How well do first-principles methods describe TlHoTe2 (R-3m)?

### Density
| source | value | notes |
|---|---|---|
| r2SCAN+rVV10 | 7.7 g/cm³ | calculated |
| r2SCAN meta-GGA | 7.51 g/cm³ | calculated |
| DFT (PBE) | 7.42 g/cm³ | calculated |
| expt. | 7.48 g/cm³ | α-NaFeO2 type, X-ray density |